Calculated properties

perovskite CaTiO3 with 1 La for Ca and 1 K for Ca in 8 formula units, lowest arrangement found, stress-free, space group R3 by r²SCAN+rVV10 (remark: not checked against measurements) → average distance from Ti to its bonded neighbors 1.942 Å, d$_{min}$ of Ti bonds 1.859 Å, effective number of neighbours coordinating titanium 5.7, maximum titanium offset with respect to its site in the ideal structure 0.15 Å, maximum oxygen offset with respect to its site in the ideal structure 0.41 Å
anatase TiO$_2$ co-doped with 1 Nd and 1 Ta on Ti sites per 16 formula units, most stable of the configurations tested, unstressed, P1 space group by r²SCAN+rVV10 (remark: not checked against measurements) → average distance from Ti to its bonded neighbors 1.941 Å, effective number of neighbours coordinating titanium 5.7, average distance from Nd to its bonded neighbors 2.274 Å, effective number of neighbours coordinating neodymium 5.8, average distance from Ta to its bonded neighbors 1.979 Å, effective number of neighbours coordinating tantalum 5.9